First-principles data

r2SCAN meta-GGA predicts that NbB on top of InAlP2(001) has an interfacial energy of 1.15 J/m².
r2SCAN meta-GGA predicts that Zr2Co on InP(001) has an interfacial energy of -1.39 J/m².
r2SCAN meta-GGA gives Ni2Si on top of Ga2AsSb(001) an interfacial energy of 1.30 J/m².
r2SCAN meta-GGA predicts that YB12 on top of CdZnTe2(001) has an interfacial energy of 1.59 J/m².
r2SCAN meta-GGA gives La2Ni3 on top of Si(110) an interfacial energy of -1.44 J/m².
r2SCAN meta-GGA gives Nb2Se on top of O-terminated diamond(111) an interfacial energy of -5.56 J/m².
r2SCAN meta-GGA predicts that Na on top of AlN(000-1) has an interfacial energy of 1.74 J/m².
r2SCAN meta-GGA predicts that NiAl on AlAs(001) has an interfacial energy of 1.34 J/m².
r2SCAN meta-GGA gives Na on top of Si(001) an interfacial energy of 0.35 J/m².
r2SCAN meta-GGA gives YPt3 on top of GaN(0001) an interfacial energy of 1.13 J/m².
r2SCAN meta-GGA gives NbO on top of In2AsP(110) an interfacial energy of -0.40 J/m².
r2SCAN meta-GGA gives NbAl3 on top of β-Ga2O3(001) an interfacial energy of -1.97 J/m².